Nb3Se4 (P63/m) was studied in r2SCAN+D3(BJ), where its average DOS within approximately ±0.4 eV of the Fermi level equals 0.397 states/eV per atom.

The (11-20) face of TaCrB4 (P6/mmm) (7.6 Å thick) was studied in DFT (r2SCAN), where its average DOS within approximately ±0.2 eV of the Fermi level equals 0.382 states/eV per atom, its spin polarization near the Fermi level equals 55.47 % and its highest spin moment of any atom equals 1.890 μB.

Within DFT (PBEsol), RuIr3 (R-3m) is found to have a volume of 14 Å^3/atom.

A neutral Bi vacancy (8-fold site) in Ba2Ca4Bi3F2 (I4/mmm) (33-atom cell, from the pure elements) was studied in DFT (PBEsol), where its defect formation enthalpy ΔHf equals 3.7 eV.

A B dopant on a Si site (site 3 of 3) in Si7CGe6 (R3) (1-in-14 replacement) was studied in PET-OMAD-S+D3(BJ) (machine-learned potential), where its energy of substitution equals 0.4 eV.

An Au dopant on a Co site (16-fold site) in ZrCo5 (F-43m) (1-in-20 replacement) was studied in DFT (r2SCAN), where its average DOS within approximately ±0.4 eV of the Fermi level equals 1.015 states/eV per atom, its spin polarization near the Fermi level equals -60.96 %, its total spin magnetic moment of the cell equals 28.58 μB and its highest spin moment of any atom equals 1.902 μB.

The neutral H self-interstitial in CsHSe (P-1) (calculated in a cell of 36 atoms) was studied in DFT (PBEsol), where its largest displacement of a host atom equals 0.581 angstrom.

Within hybrid DFT (HSE06), the (010) surface of La2RuFeSi4 (Amm2) (6.3 Å film) (remark: doubtful: it includes the strain energy of another functional's geometry) is found to have a surface energy per unit area of 1.5 J/m^2.

CaCuAsF (P4/nmm) was studied in hybrid DFT (HSE06), where its volume equals 17 Å^3/atom.

A W dopant on a Hf site (15-fold site) in Hf3AlN (Cmcm) (1-in-18 replacement) was studied in PET-OMat-S (machine-learned potential), where its energy of substitution equals 1.4 eV.

A C dopant on a N site in AcZn2PN4 (I-42m) (1-in-16 replacement) was studied in HISS, where its theoretical HOMO-LUMO energy gap ΔEHL equals 1.948 eV, its total spin magnetic moment of the cell equals 1 μB and its highest spin moment of any atom equals 0.449 μB.

Y3Pd2 (R-3) was studied in hybrid DFT (HSE06), where its average DOS within approximately ±0.4 eV of the Fermi level equals 0.809 states/eV per atom.